Simulation summary

Formula	Symmetry	Theory	Volume [Å³ per atom]
cubic PtRh4Ti	F-43m, No. 216	SCAN+rVV10	14.7
orthorhombic ordered Hg0.5Mg0.5S0.75Se0.25	Pmm2, No. 25	PET-MAD-S 1.6 (machine-learned potential)	25.2
orthorhombic ordered MgMnSn0.5Si0.25Ge0.25	Imm2, No. 44	DFT-HSE06	20.3
monoclinic ordered Cs2CaTe1.5S0.5	Cm, No. 8	DFT-PBEsol	45.2